Calculated properties

Within hybrid DFT (HSE06), Al3NiZr2 in R-3m is found to have a density of states within about 0.2 eV of the Fermi level of 0.626 states/eV per atom.